First-principles data

MS2 predicts that orthorhombic CGeSi₆ [Amm2] (remark: doubtful: it includes the strain energy of another functional's geometry) has a formation energy of 0.26 eV per atom.
r2SCAN+SOC gives Sr4SbAs [Cmcm] a formation energy of -1.04 eV per atom.
r2SCAN gives Al4P2AsSb [P3m1] a formation energy of -0.53 eV per atom.
vdW-DF2 gives trigonal ScNaTe₂ (scandium sodium telluride) [P3̄m1] a formation energy of -1.27 eV per atom.
MACE-MPA-0 (machine-learned potential) predicts that rhombohedral CaZrSb₂ (calcium zirconium antimonide) [R3m] has a formation energy of -0.77 eV per atom.
r2SCAN gives hexagonal Pt-Rh compound Pt₃Rh [P6̄m2] a formation energy of 0.03 eV per atom.
r2SCAN+rVV10 gives monoclinic Sn₂Ge₂S₃Te [Pm] a formation energy of -0.32 eV per atom.
HSE06 gives tetragonal Sn₂TiO₄ (tin titanium oxide) [P4₂/mbc] a formation energy of -2.07 eV per atom.
SOGGA gives monoclinic Sn₃PbF₄Br₄ [Cm] (remark: doubtful: it includes the strain energy of another functional's geometry) a formation energy of -1.57 eV per atom.
PET-OMAD-S (machine-learned potential) predicts that monoclinic TaNb₃BiN₃ (tantalum niobium bismuth nitride) [Cm] has a formation energy of -0.63 eV per atom.
PBEsol predicts that trigonal PtPbSbO₆ [P312] has a formation energy of -1.05 eV per atom.
PBEsol predicts that C2Si3 [Cm] has a formation energy of 0.44 eV per atom.
As measured, SrCN2 (phase not stated) has a formation enthalpy of -72.5 kcal/mol (298 K). PET-OMat-S (machine-learned potential) gives beta-SrCN₂ [R3̄m] a formation energy of -0.95 eV per atom.
PBEsol+D3 predicts that MgPb5ZnTe7 [R3m] (remark: doubtful: it includes the strain energy of another functional's geometry) has a formation energy of -0.17 eV per atom.
HSE06 gives monoclinic BaSe₃ (barium selenide) [Pc] (remark: doubtful: it relaxed to a cell whose proportions differ from the given one's by over 8%) a formation energy of -1.16 eV per atom.
PBEsol gives orthorhombic In₃Al₂As₅ (indium aluminum arsenide) [Imm2] a formation energy of -0.28 eV per atom.